According to HSE06, a silicon–vacancy defect pair (Si_Ga–V_Ga) in GaP (charge-state-specific ground-state geometry) (remark: not checked against measurements) has a relaxation volume in charge state -2 with the Fermi level at the valence band maximum of -17.2 Å^3, an Ω_rel for q = -2 with EF at the conduction-band minimum of -10.7 Å^3, a (dE_f/dε_∥)_min over orientations, (001) biaxial strain, tension positive, q = -2, EF = E_VBM of 92 meV/%, a biaxial strain coefficient of the defect formation energy ((001) plane, tensile positive), highest value over all orientations, charge state -2, Fermi energy at the valence-band edge of 115 meV/%, a strain derivative of the defect formation energy for uniaxial stress along [110] (tensile strain positive), charge state -2, EF at the VBM, minimum over defect orientations of 38 meV/% and a max. dE_f/dε over orientations (uniaxial stress ∥ [110], tensile ε > 0, q = -2, EF = E_VBM) of 57 meV/%.

At the r²SCAN level, a carbon–indium defect pair (C_O–In_Hf) in monoclinic HfO2 (charge-state-specific ground-state geometry) (remark: the pair may not be bound; not checked against measurements) shows a relaxation volume in charge state -3 with the Fermi level at the valence band maximum of 17.2 Å^3, an Ω_rel for q = -3 with EF at the conduction-band minimum of 14.6 Å^3, a linear strain dependence of the formation energy under in-plane biaxial tension on (001), defect charge -3, Fermi level pinned at the valence band edge of -255 meV/% and a strain derivative of the defect formation energy under uniaxial tension along [100], charge state -3, Fermi level at the VBM of -221 meV/%.

According to HSE06, a chlorine–vacancy defect pair (Cl_C–V_Si) in 4H-SiC (charge-state-specific ground-state geometry) (remark: not checked against measurements) has a relaxation volume in charge state -1 with the Fermi level at the valence band maximum of 7.8 Å^3, an Ω_rel for q = -1 with EF at the conduction-band minimum of 7.4 Å^3, a linear strain dependence of the formation energy under in-plane biaxial tension on (001), defect charge -1, Fermi level pinned at the valence band edge of -152 meV/%, a strain derivative of the defect formation energy for uniaxial stress along [100] (tensile strain positive), charge state -1, EF at the VBM, minimum over defect orientations of -108 meV/% and a max. dE_f/dε over orientations (uniaxial stress ∥ [100], tensile ε > 0, q = -1, EF = E_VBM) of -36 meV/%.

According to r²SCAN, a hafnium–nitrogen defect pair (Hf_Al–N_O) in alpha-Al2O3 (charge-state-specific ground-state geometry) (remark: not checked against measurements) has a relaxation volume of the defect with charge 0 of 12.3 Å^3, a dE_f/dε for biaxial strain in the (001) plane, tension positive, q = 0 of -340 meV/%, a strain sensitivity of the defect formation energy under [100] uniaxial tensile stress, signed minimum over orientations (q = 0) of -126 meV/% and a rate of change of the formation energy with uniaxial-stress tensile strain along [100], q = 0, highest value over orientations of -111 meV/%.